First-principles data

According to HSE06 hybrid DFT, monoclinic Bi₄AsPSe₃S in Cm (remark: doubtful: it includes the strain energy of another functional's geometry) has an E_mix (ref. Bi₄As₂Se₃S and Bi₄P₂Se₃S, both Cm) of 4.373 meV/atom.